Calculations on PtAuBi4 (space group P2_1/c, no. 14) with r2SCAN+rVV10 yield a g(E_F) of 0.50 per eV per atom.
Calculations on TaFe5Al4 (space group P4/mmm, no. 123) with r2SCAN yield a g(E_F) of 0.36 per eV per atom.
With r2SCAN+U, we obtain for NiPtSnO6 (space group P4_2nm, no. 102) a g(E_F) of 0.18 per eV per atom.
Calculations on La3Ni2Ga4 (space group C2/m, no. 12) with r2SCAN yield a g(E_F) of 0.67 per eV per atom.
With r2SCAN, we obtain for PrTl3 (space group Pm-3m) a g(E_F) of 0.47 per eV per atom.
With r2SCAN, we obtain for LaTa2N4 (space group Cmcm, no. 63) a g(E_F) of 0.18 per eV per atom.
With r2SCAN, we obtain for Sr2Rh2Sn (space group C2/c) a g(E_F) of 0.45 per eV per atom.
Calculations on ZrVAs (space group Pnma, no. 62) with r2SCAN yield a g(E_F) of 0.26 per eV per atom.
Calculations on SrPd3P2 (space group C2/m, no. 12) with r2SCAN yield a g(E_F) of 0.43 per eV per atom.
Calculations on Nb4ZnC2Sb (space group P-6m2, no. 187) with r2SCAN yield a g(E_F) of 0.42 per eV per atom.
Calculations on Sr2CuIn8 (space group P4/mmm, no. 123) with r2SCAN yield a g(E_F) of 0.52 per eV per atom.
Calculations on U2MnCo3Si4 (space group P-4m2, no. 115) with r2SCAN yield a g(E_F) of 0.60 per eV per atom.